When the Hf5Ge3/AlN(000-1) contact is calculated with r2SCAN with HSE06 band edges (remark: this method failed its lab check), the electron barrier height is 2.66 eV and the hole barrier height is 2.95 eV. We ran r2SCAN+rVV10 with HSE06 band edges on monolayer MoSe2 supported on Ti3C2Cl2 (remark: this method failed a lab check: a barrier's change between two contacts, against spectra) and found that its electron barrier height is 0.81 eV and its hole barrier height is 0.996 eV. When monolayer ZrNCl supported on Sb(01-12) is calculated with r2SCAN+rVV10 with HSE06 band edges (remark: this method failed a lab check: a barrier's change between two contacts, against spectra), the electron barrier height is 0.202 eV and the hole barrier height is 2.679 eV. We ran r2SCAN with HSE06 band edges on the YSi/GaP(110) contact (remark: this method failed a lab check: a barrier's change between two contacts on one III–V crystal; this method failed a lab check: a barrier's change between two nitrides or other such compounds on Si or Ge) and found that its electron barrier height is 1.20 eV and its hole barrier height is 1.03 eV. We ran r2SCAN+rVV10 with HSE06 band edges on W(110) on BaF2(111) (fluorite structure) and found that its electron barrier height is 3.53 eV. When amorphous Ta0.6Ti0.4O1.97N0.22 on 4H-SiC is calculated with r2SCAN with hybrid band edges (remark: a learned potential made the glass; this method failed a lab check: barrier for electrons), the electron barrier height is -0.099 eV. We ran r2SCAN+rVV10 with HSE06 band edges on a cubic ZrRu(111)/monoclinic Te2O5(100) stack (remark: this method failed a lab check: a barrier's change between two metals on one substrate) and found that its electron barrier height is -0.29 eV and its hole barrier height is 3.62 eV. When the Ru(0001)/Ga2O3(0001) (corundum type) interface is calculated with r2SCAN+rVV10 with HSE06 band edges, the electron barrier height is 1.53 eV. When a CsCl-type ThTe(110)/wurtzite-derived Zn2PN3(100) stack is calculated with r2SCAN+rVV10 with HSE06 band edges (remark: this method failed a lab check: a barrier's change between two metals on one substrate), the electron barrier height is 1.60 eV and the hole barrier height is 2.61 eV. We ran r2SCAN+rVV10 with HSE06 band edges on Fe(110) on ZnF2(110) (rutile structure) and found that its electron barrier height is 1.59 eV. We ran r2SCAN+rVV10 with HSE06 band edges on a kagome CoSn(10-10)/Ruddlesden-Popper Ca3Ti2O7(100) stack (remark: this method failed a lab check: a barrier's change between two metals on one substrate) and found that its electron barrier height is 0.85 eV and its hole barrier height is 3.18 eV. We ran r2SCAN+rVV10 with HSE06 band edges on the Pd(111)/olivine-type Mg2SiO4(100) interface and found that its electron barrier height is 3.96 eV. When Te substituting for N at the ZrB2(0001)/GaN(0001) interface (2.85·10¹⁴ at./cm²) is calculated with r2SCAN meta-GGA (remark: the cell has a built-in field; a lone dopant may differ; an idealized interface; this method failed its lab check on Si and Ge), the n-type SBH is 0.46 eV and the hole Schottky barrier height is 1.89 eV. When a cubic HfRu(110)/cubic KZnF3(110) stack is calculated with r2SCAN+rVV10 with HSE06 band edges (remark: this method failed a lab check: a barrier's change between two metals on one substrate), the electron barrier height is 2.80 eV and the hole barrier height is 3.58 eV. We ran r2SCAN+rVV10 with HSE06 band edges on a D0a TaNi3(010)/InSe(0001) (P63/mmc) stack (remark: this method failed a lab check: a barrier's change between two metals on one substrate) and found that its electron barrier height is 0.25 eV and its hole barrier height is 0.87 eV. When the Na/AlGaN2(000-1) contact is calculated with r2SCAN with HSE06 band edges (remark: this method failed its lab check), the electron barrier height is 3.97 eV and the hole barrier height is 0.21 eV. When the NiAl(110)/X1 oxyorthosilicate-type La2SiO5(−101) interface is calculated with r2SCAN+rVV10 with HSE06 band edges, the electron barrier height is 2.43 eV. When the InP/a-La2Si2O7 interface is calculated with r2SCAN with hybrid band edges (remark: a learned potential made the glass; this method failed its lab check), the electron barrier height is 3.296 eV and the hole barrier height is 2.125 eV. When a cubic ScAl3(100)/cubic CaTe(100) stack is calculated with r2SCAN+rVV10 with HSE06 band edges (remark: this method failed a lab check: a barrier's change between two metals on one substrate), the electron barrier height is 0.42 eV and the hole barrier height is 1.61 eV. When Si(001)/WSi2(110) heterointerface with Sb atoms occupying Si sites (1.12·10¹⁴ at./cm²) is calculated with HSE06 hybrid DFT (remark: a nearly equal site gives another shift; an idealized interface; the same calculation in r2SCAN failed its lab check), the n-type SBH is 0.63 eV and the hole Schottky barrier height is 0.52 eV. We ran r2SCAN+rVV10 with HSE06 band edges on a bcc Ta(111)/paraelectric BaAl2O4(0001) stack (remark: this method failed a lab check: a barrier's change between two metals on one substrate) and found that its electron barrier height is 1.61 eV and its hole barrier height is 4.02 eV. When amorphous Hf0.7Ge0.3O2 on 4H-SiC is calculated with r2SCAN with hybrid band edges (remark: a learned potential made the glass; this method failed a lab check: barrier for electrons), the electron barrier height is 0.836 eV. When the HfPd3/AlN(000-1) contact is calculated with r2SCAN with HSE06 band edges (remark: this method failed its lab check), the electron barrier height is 3.04 eV and the hole barrier height is 2.57 eV. When the Ag(111)/rock salt-type NaCl(110) interface is calculated with r2SCAN+rVV10 with HSE06 band edges, the electron barrier height is 2.87 eV. Experimentally, Ag on NaCl has a Schottky barrier for electrons of 4.3 eV (single crystal, evaporated Ag on cleaved face, from threshold wavelength only, internal photoemission).